Computed values

Compound & System & Method & Shortest bond length from Ta to F [Å] & Longest bond length from Ta to F [Å] & Bond length from Ta to oxo [Å] \\
\hline
[TaOF$_5$]2- in aqueous media & octahedral, singlet & B3LYP-D4/C-PCM with no outer waters & 1.973 & 2.081 & 1.796 \\